Computed values

compound & space group & case & method & remark & result \\
\hline
Au$_{2}$RhY & I4/mmm & - & DFT (PBEsol) & - & density of states within about 0.4 eV of the Fermi energy 0.443 states/eV per atom \\
Ni$_{4}$PdMn & F-43m & neutral interstitial N atom ($\mathrm{N_{i}}$), periodic cell with 24 atoms & r2SCAN meta-GGA & - & density of states within about 0.4 eV of the Fermi energy 0.981 states/eV per atom; near-E$_{F}$ spin polarization -53.43 %; largest local magnetic moment (spin contribution) 4.069 Bohr magnetons \\
TaMg$_{2}$N$_{3}$ & - & (100) slab, ~10 Å slab cut parallel to {11-20} of the hexagonal parent structure, with Ca occupying the outermost Mg sites & HISS & - & calculated lowest direct bandgap 3.041 eV \\
Ta$_{2}$Hf$_{2}$Mo$_{3}$ZrC$_{4}$N$_{4}$ & C2/m & - & r2SCAN meta-GGA & - & volume per atom 11 Å3/atom \\
delafossite AgScO$_{2}$ & - & (11-20) face, thickness t = 8.0 Å & HSE06 hybrid DFT & - & γ$_{surf}$ 1.1 J m⁻² \\
BaPt2As2 & I4/mmm & (100) surface, 6.7 Å film & DFT (PBEsol) & doubtful & density of states within about 0.2 eV of the Fermi energy 0.504 states/eV per atom \\
Al$_{5}$Co$_{4}$V & P4/mmm & (101) face, thickness t = 11.0 Å & DFT (PBEsol) & - & density of states within about 0.2 eV of the Fermi energy 0.696 states/eV per atom; near-E$_{F}$ spin polarization -18.69 %; largest local magnetic moment (spin contribution) 1.394 Bohr magnetons \\
Hg$_{8}$S$_{6}$TeSe & Cm & - & HISS & - & volume per atom 27 Å3/atom \\
AlInCl$_{6}$ & C2 & - & MACE-MPA-0+D3(BJ) (machine-learned potential) & - & formation enthalpy -1.5 eV/atom \\
RhIr$_{7}$ & Fm-3m & neutral Ir-site vacancy ($\mathrm{V_{Ir}}$) (next to 12 Ir), periodic cell with 32 atoms & r2SCAN meta-GGA & - & average nearest-neighbor outward relaxation at the defect site -0.011 Å; displacement d$_{max}$ of the most displaced host atom 0.011 Å \\
Ta$_{2}$Ba$_{4}$O$_{9}$ & P6$_{3}$/m & - & r2SCAN meta-GGA & - & formation enthalpy -3.3 eV/atom \\
MgCdTe2 & Cm & (010) surface, 11.4 Å film & DFT (PBEsol) & - & electron affinity (EA) 3.7 eV \\
InPd$_{2}$ & Pnma & (010) face, thickness t = 6.3 Å & r2SCAN meta-GGA & - & density of states within about 0.2 eV of the Fermi energy 0.431 states/eV per atom \\
LaSb$_{5}$O$_{12}$ & R-3m & Pb dopant on a Sb site ($\mathrm{Pb_{Sb}}$) (6-fold site), 1 out of 10 & HSE06 hybrid DFT & - & calculated largest energy gap near the Fermi level 3.473 eV; calculated occupied-unoccupied gap 0.000 eV; total magnetization of the cell 1 Bohr magnetons; largest local magnetic moment (spin contribution) 0.094 Bohr magnetons \\
stannite SnHgCu$_{2}$Te$_{4}$ & - & Cd dopant on a Cu site ($\mathrm{Cd_{Cu}}$), 1 out of 8 & WC & doubtful: it includes the strain energy of another functional's geometry & substitution energy -0.1 eV \\
RuNb$_{2}$Si$_{2}$ & C2/m & neutral interstitial H atom ($\mathrm{H_{i}}$), 30-atom supercell, elemental reference states & r2SCAN+rVV10 & - & energy of formation -0.4 eV \\